willemite-II Si3N4 [I-43d], -2% biaxial strain in the (001) plane by DFT (PBEsol) -> static dielectric constant 9.6; vs experiment: unstrained Si3N4 (amorphous): static permittivity 7.5